According to hybrid DFT (HSE06), Li6MoO6 (space group R-3) has a calculated direct gap E_g,dir of 4.269 eV, a m_h* (harmonic average over directions) of 2.198 m_0, a G_VRH of 42.33 GPa, a Hill-averaged Young's modulus of 105.6 GPa, a single-crystal elastic constant C11 of 151.5 GPa and a single-crystal elastic constant C12 of 48.38 GPa.

At the DFT (PBEsol) level, In₆WO₁₂ (space group R3̄) (+1.6% biaxial strain in the (10-10) plane) shows a calculated direct gap E_g,dir of 1.978 eV.

At the GAM level, Si₅Ge₄Sn (space group Imm2) (at 2 GPa) shows a calculated direct gap E_g,dir of 0.173 eV.

At the r2SCAN0 level, wurtz-stannite Cu₂ZnSiS₄ (+3% uniaxial strain along [010]) shows a calculated direct gap E_g,dir of 3.720 eV. As measured, unstrained Cu2ZnSiS4 (wurtz-stannite, Pmn21) has a smallest direct gap of 3.32 eV (300 K).

According to HSE12, BaGeV₂O₈ (space group P3̄m1) has a calculated direct gap E_g,dir of 5.234 eV.

At the DD-RSH-CAM level, C₂₂H₁₄N₂ (space group P2₁/c) (at 3 GPa) shows a calculated direct gap E_g,dir of 3.329 eV.

According to LAK, GaAlAs2 (space group Cm) has a calculated direct gap E_g,dir of 1.815 eV.

According to rev-vdW-DF2, Zr₂HfS₂Se₄ (space group P3m1) has a calculated direct gap E_g,dir of 0.871 eV.

According to r2SCAN+D3(BJ), CdBi₂S₄ (space group R3̄m) has a calculated direct gap E_g,dir of 1.233 eV.

At the hybrid DFT (HSE06) level, Zn₆S₂Te₃Se (space group P1) (at 1 GPa) shows a calculated direct gap E_g,dir of 2.230 eV.

At the hybrid DFT (HSE06) level, Sn₂Hg₂S₃Te (space group R3m) shows a calculated direct gap E_g,dir of 0.905 eV.

At the TASK level, MgCu2TiS4 (space group I-4) shows a calculated direct gap E_g,dir of 1.613 eV.